hybrid DFT (HSE06) gives a neutral vacancy on the ruthenium sublattice in orthorhombic titanium ruthenium germanide (TiRuGe) in Pnma, no. 62 (24-atom cell) a mean density of states in a window of roughly ±0.4 eV centred on E_F of 0.293 states/eV per atom.

DFT (LDA) predicts that selenium incorporated on the oxygen sublattice (6-fold site) in trigonal barium iridium oxide (Ba₄Ir₂O₉) in P-3m1, no. 164 (1 in 18) has a mean density of states in a window of roughly ±0.4 eV centred on E_F of 0.625 states/eV per atom, an electron spin polarization in an energy window around E_F of -3.34 %, a M_tot per cell of 4.141 Bohr magnetons and a largest local magnetic moment (spin contribution) of 0.826 Bohr magnetons.

DFT (r2SCAN) predicts that neutral antisite palladium on the lanthanum sublattice in trigonal barium lanthanum palladium antimonide (BaLaPd₂Sb₂) in P-3m1, no. 164 (24-atom cell) (remark: doubtful) has a mean density of states in a window of roughly ±0.4 eV centred on E_F of 0.520 states/eV per atom.

r2SCAN+rVV10 predicts that cubic iron silicide (FeSi) in Pm-3m, no. 221 (remark: doubtful: the average over energy may be far from the value at the Fermi level itself, and can even change the other way) has a mean density of states in a window of roughly ±0.4 eV centred on E_F of 0.456 states/eV per atom.